First-principles data

Co3AgCu2 (P3m1), (11-20) surface, 3.8 Å film by DFT-HSE06 => density of states within about 0.2 eV of the Fermi energy 0.249 states/eV per atom
WPt6Ag (P4/mmm, no. 123), point defect Li_Ag, on 1 of 4 sublattice sites by DFT-r2SCAN => substitution energy -1.52 eV
HgZn4S3Se2 (Imm2, no. 44) by DFT-PBEsol => frequency of the lowest Γ-point optical mode (negative values denote imaginary frequencies) 31.50 1/cm
BeZn3SeTe3 (Cm), neutral Se-on-Te antisite (next to 4 Zn), 32-atom cell, from the pure elements by DFT-HSE06 => formation energy E_f -0.61 eV